DFT results

r2SCAN run on Ir4Ni in No. 166, Ag_Ni, 1 in every 7 substituted finished: lattice constant a = 2.704 Å, lattice constant c = 32.54 Å, mean distance from the doped site to its 12 nearest neighbours = 2.708 Å, change in volume per atom = 1.181 %
HSE12s run on BaPtMnGa in No. 8 finished: density of states within about 0.4 eV of the Fermi level = 0.426 states/eV per atom, spin polarisation near the Fermi level = 4.61 %, largest spin moment on one atom = 4.463 μB